Calculated properties

Sc2InGaN4 (P3m1), +1.6% uniaxial strain along [0001], other dimensions held; GW (G₀W₀@r2SCAN); calculated electronic band gap: 2.38 eV